rVV10 run on hexagonal WHfS2Te2 [P-6m2] finished: GH = 22.88 GPa, aggregate Young's modulus Y (VRH) = 58.39 GPa, C11 = 130.4 GPa, C12 = 40.81 GPa, C13 = 14.54 GPa, C33 = 47.81 GPa